Calculated properties

Ba2PtSe in P4/mmm, no. 123 by r²SCAN+rVV10 -> electron effective mass 0.34 m_e
Rb2CoPu3O12 in R-3m by r²SCAN -> electron effective mass 1.80 m_e
Ag2Mn3(P2O7)2 in P-1 by r²SCAN+U -> electron effective mass 0.87 m_e
CoO6ScSr3 in R-3c, no. 167 by r²SCAN+U -> electron effective mass 9.30 m_e
C6H10ClNO in C2/c, no. 15 by r²SCAN+rVV10 -> electron effective mass 4.10 m_e
HMnO3P in P21/c, no. 14 by r²SCAN+U -> electron effective mass 5.30 m_e
anhydrous carnotite (KO6UV) by r²SCAN -> electron effective mass 5.50 m_e
Ca2Sb2Zn in Pnma, no. 62 by r²SCAN+rVV10 -> electron effective mass 0.34 m_e
MgMoO6Po in P21212, no. 18 by r²SCAN+rVV10 -> electron effective mass 1.60 m_e
AsBrGeHg in P3m1, no. 156 by r²SCAN+rVV10 -> electron effective mass 0.35 m_e
Cl6KLiPt in P312, no. 149 by r²SCAN+rVV10 -> electron effective mass 6.10 m_e
Bi2NdS6Tl3 in C2/m, no. 12 by r²SCAN+rVV10 -> electron effective mass 0.26 m_e
Br8CrLi6 in I4/mmm, no. 139 by r²SCAN+U -> electron effective mass 2.70 m_e
C12H16FNO4 in P-1, no. 2 by r²SCAN+rVV10 -> electron effective mass 13.00 m_e
BiS4ScTl2 in P2/m, no. 10 by r²SCAN+rVV10 -> electron effective mass 0.27 m_e
Na2PtTe2 in Cmc21 by r²SCAN+rVV10 -> electron effective mass 0.51 m_e